Simulation summary

formula & system & functional & remark & thermochemical threshold energy at 0 K [eV] \\
\hline
gas-phase dissociative electron attachment e⁻ + GaMe2(NSi2H6) → GaMe(NSi2H6)⁻ + CH3 & - & PBE0-D3(BJ)//ωB97X-D3(BJ) & not checked against measurements & 1.43 \\
gas-phase dissociative ionization e⁻ + SiH2(NHMe2) → SiH(NHMe2)⁺ + H + 2 e⁻ & - & ωB97M-V//ωB97X-D3(BJ) & not checked against measurements & 9.28 \\
gas-phase PH3⁺ formation via e⁻ + AlCl3(PH3) → AlCl3 + PH3⁺ + 2e⁻ & - & CCSD(T)//ωB97X-D3(BJ) & not checked against measurements & 10.57 \\
InH2⁻ + NH2 channel of dissociative attachment to InH2(NH2) in the gas phase & - & r²SCAN-D4//ωB97X-D3(BJ) & not checked against measurements & 1.77 \\
reaction SnClI2(g) + e⁻ → SnI2(g) + Cl⁻(g) & - & ωB97M-V//ωB97X-D3(BJ) & not checked against measurements & -1.45 \\
gas-phase ion-pair formation e⁻ + Hf(NH2)2(NMe2)2 → Hf(NH2)2(NMe2)⁺ + NMe2⁻ + e⁻ & - & ωB97M-V//ωB97X-D3(BJ) & not checked against measurements & 9.19 \\
H⁻ formation from gaseous SiH(NCO) by electron-induced ion-pair dissociation, leaving Si(NCO)⁺ & - & B2GP-PLYP-D3(BJ)//ωB97X-D3(BJ) & not checked against measurements & 9.38 \\
process CHF2CF2(g) + e⁻ → C2HF3(g) + F⁺(g) + 2e⁻ & parent molecule: 1,1,2,2-tetrafluoroethyl radical & B2GP-PLYP-D3(BJ)//ωB97X-D3(BJ) & not checked against measurements & 19.89 \\
gas-phase ion-pair formation e⁻ + SnEt3Cl → SnEt2Cl⁻ + C2H5⁺ + e⁻ & - & r²SCAN-D4//ωB97X-D3(BJ) & not checked against measurements & 8.49 \\
Br⁻ formation from gaseous TaCl2Br by electron-induced ion-pair dissociation, leaving TaCl2⁺ & - & CCSD(T)//ωB97X-D3(BJ) & not checked against measurements; a ground state's spin is unsure & 8.55 \\
the gas-phase ion-pair formation e⁻ + As(O)H2 → AsH2⁺ + O⁻ + e⁻ & - & PBE0-D3(BJ)//ωB97X-D3(BJ) & not checked against measurements & 11.43 \\
gas-phase ion-pair formation e⁻ + SiF2(NMe2) → SiF(NMe2)⁺ + F⁻ + e⁻ & - & r²SCAN-D4//ωB97X-D3(BJ) & not checked against measurements & 10.04 \\
the gas-phase dissociative electron attachment e⁻ + SeH(NH2) → Se(NH2)⁻ + H & - & r²SCAN-D4//ωB97X-D3(BJ) & not checked against measurements & 1.44 \\
the gas-phase dissociative ionization e⁻ + CF3CO → CF3C⁺ (rearranged) + O + 2 e⁻ & parent molecule: trifluoroacetyl radical & ωB97M-V//ωB97X-D3(BJ) & not checked against measurements & 16.42 \\
negative-ion formation pathway Ru(O2CH) + e⁻ → O2CH⁻ + Ru in the gas phase & - & B2GP-PLYP-D3(BJ)//ωB97X-D3(BJ) & not checked against measurements; an atom's spin-orbit lowering may be too small & 0.28 \\
e + MoOBr2 → Br + MoOBr+ + 2e (dissociative ionization, gas phase) & - & B2GP-PLYP-D3(BJ)//ωB97X-D3(BJ) & not checked against measurements & 11.99 \\
the gas-phase dissociative ionization e⁻ + EtOH → CH2CH2OH⁺ (rearranged) + H + 2 e⁻ & parent molecule: ethanol & B2GP-PLYP-D3(BJ)//ωB97X-D3(BJ) & this method's mean absolute error is over its lab check's limit & 10.60 \\
Sb⁺ + Cl⁻ ion-pair channel in gas-phase electron–SbCl collisions & - & r²SCAN-D4//ωB97X-D3(BJ) & not checked against measurements; an atom's spin-orbit lowering may be too small & 8.52 \\
BCl2⁻ + SiCl3 channel of dissociative attachment to B(SiCl3)Cl2 in the gas phase & - & CCSD(T)//ωB97X-D3(BJ) & not checked against measurements & 2.34 \\
the gas-phase dissociative ionization e⁻ + Al(iPr)Cl → Al(iPr) + Cl⁺ + 2 e⁻ & - & PBE0-D3(BJ)//ωB97X-D3(BJ) & not checked against measurements & 16.78 \\
BCl2⁻ + NCO channel of dissociative attachment to BCl2(NCO) in the gas phase & - & r²SCAN-D4//ωB97X-D3(BJ) & not checked against measurements & 4.36 \\
gas-phase dissociative electron attachment e⁻ + Ti(C5Me5)(OMe)2 → Ti(OMe)2⁻ + C5Me5 & - & r²SCAN-D4//ωB97X-D3(BJ) & not checked against measurements & 3.45 \\
the gas-phase dissociative electron attachment e⁻ + TiCp2Cl2 → TiCpCl2 + Cp⁻ & - & ωB97M-V//ωB97X-D3(BJ) & not checked against measurements & 0.37 \\
electron-induced heterolytic cleavage of an isolated HOCH2CH2OH molecule into CH2OH⁺ and CH2OH⁻ ions & parent molecule: ethylene glycol & ωB97M-V//ωB97X-D3(BJ) & not checked against measurements & 11.26 \\
reaction GeCl(NH2)2(g) + e⁻ → Ge(NH2)2(g) + Cl⁻(g) & - & PBE0-D3(BJ)//ωB97X-D3(BJ) & not checked against measurements & -1.38 \\
gas-phase dissociative ionization e⁻ + SnH3(SMe) → SnH2(SMe) + H⁺ + 2 e⁻ & - & CCSD(T)//ωB97X-D3(BJ) & not checked against measurements & 16.71 \\
gas-phase ion-pair formation e⁻ + Zr(OMe)4(CO) → Zr(OMe)3(CO)⁺ + OCH3⁻ + e⁻ & - & PBE0-D3(BJ)//ωB97X-D3(BJ) & not checked against measurements & 8.28 \\
gas-phase ion-pair formation e⁻ + CuMe2 → CuMe⁺ + CH3⁻ + e⁻ & - & CCSD(T)//ωB97X-D3(BJ) & not checked against measurements & 9.70 \\
gas-phase dissociative ionization e⁻ + SiMe3(CH2Ph) → SiMe3⁺ + CH2Ph + 2 e⁻ & - & PBE0-D3(BJ)//ωB97X-D3(BJ) & not checked against measurements & 9.51 \\
the gas-phase ion-pair formation e⁻ + GeMe3(SMe) → GeMe2(SMe)⁺ + CH3⁻ + e⁻ & - & B2GP-PLYP-D3(BJ)//ωB97X-D3(BJ) & not checked against measurements & 9.46 \\
reaction SiH(NiPr2)(g) + e⁻ → Si(NiPr2)(g) + H⁻(g) & - & PBE0-D3(BJ)//ωB97X-D3(BJ) & not checked against measurements & 2.47 \\
the gas-phase dissociative ionization e⁻ + SiF2(NEtMe) → SiF2 + NEtMe⁺ (rearranged) + 2 e⁻ & - & PBE0-D3(BJ)//ωB97X-D3(BJ) & not checked against measurements & 7.37 \\